2H-CuScO2 was studied in r2SCAN shifted to the HSE06 gap, where its refractive index at long wavelengths equals 2.19, its electronic permittivity equals 4.81, its refractive index at 589 nm equals 2.30, its birefringence at long wavelengths equals 0.158, its birefringence at 589 nm equals 0.202 and its Abbe number equals 15.

NaOs2Br8 (space group #2) was studied in r2SCAN+rVV10 shifted to the HSE06 gap, where its refractive index at long wavelengths equals 2.77, its electronic permittivity equals 7.66, its refractive index at 589 nm equals 2.55, its birefringence at long wavelengths equals 0.305, its birefringence at 589 nm equals 0.433 and its onset of direct absorption at 1 per μm equals 0.95 eV.

CsCaNpBr6 (space group #163) was studied in r2SCAN+rVV10 shifted to the HSE06 gap, where its refractive index at long wavelengths equals 1.67, its electronic permittivity equals 2.78, its refractive index at 589 nm equals 1.69, its birefringence at long wavelengths equals 0.022, its birefringence at 589 nm equals 0.027 and its Abbe number equals 38.

Within r2SCAN+rVV10 shifted to the HSE06 gap, C12H10Br2O3 (space group #2) is found to have a refractive index at long wavelengths of 1.75, an electronic permittivity of 3.05, a refractive index at 589 nm of 1.78, a birefringence at long wavelengths of 0.240, a birefringence at 589 nm of 0.270 and a Abbe number of 33.

TaOI2 (space group #12) was studied in r2SCAN+rVV10 shifted to the HSE06 gap, where its refractive index at long wavelengths equals 2.55, its electronic permittivity equals 6.52, its refractive index at 589 nm equals 2.88, its birefringence at long wavelengths equals 0.365, its birefringence at 589 nm equals 0.577 and its onset of direct absorption at 1 per μm equals 2.19 eV.

Within r2SCAN+U+rVV10 shifted to the HSE06 gap, CrBr2 (space group #12) is found to have a refractive index at long wavelengths of 1.94, an electronic permittivity of 3.75, a refractive index at 589 nm of 1.98, a birefringence at long wavelengths of 0.165, a birefringence at 589 nm of 0.185 and a Abbe number of 26.

GaRhCl6 (space group #5) was studied in r2SCAN+rVV10 shifted to the HSE06 gap, where its refractive index at long wavelengths equals 2.05, its electronic permittivity equals 4.20, its refractive index at 589 nm equals 2.12, its birefringence at long wavelengths equals 0.099, its birefringence at 589 nm equals 0.119 and its Abbe number equals 19.

Cd3TeSe2 (space group Fdd2) was studied in r2SCAN+rVV10 shifted to the HSE06 gap, where its refractive index at long wavelengths equals 2.57, its electronic permittivity equals 6.60, its refractive index at 589 nm equals 2.78, its birefringence at long wavelengths equals 0.003, its birefringence at 589 nm equals 0.012 and its onset of direct absorption at 1 per μm equals 1.49 eV.